DFT results

We ran PET-MAD-S 1.6+D3(BJ) (machine-learned potential) on AlIn2P2As (Cm) and found that its longitudinal speed of sound in a polycrystal is 5.021 km/s, its transverse speed of sound in a polycrystal is 2.733 km/s and its elastic Debye temperature is 313.1 K.
When AlIn3Sb3As (R3m, no. 160) is calculated with PBEsol, the longitudinal speed of sound in a polycrystal is 3.780 km/s, the transverse speed of sound in a polycrystal is 2.039 km/s and the elastic Debye temperature is 214.5 K.
We ran PET-OMat-S (machine-learned potential) on Sn6SiGe3 (Pm, no. 6) and found that its longitudinal speed of sound in a polycrystal is 3.864 km/s, its transverse speed of sound in a polycrystal is 2.256 km/s and its elastic Debye temperature is 237.4 K.
We ran PBEsol on zinc blende SiGe (F-43m, no. 216) and found that its longitudinal speed of sound in a polycrystal is 6.320 km/s, its transverse speed of sound in a polycrystal is 3.812 km/s and its elastic Debye temperature is 453.0 K.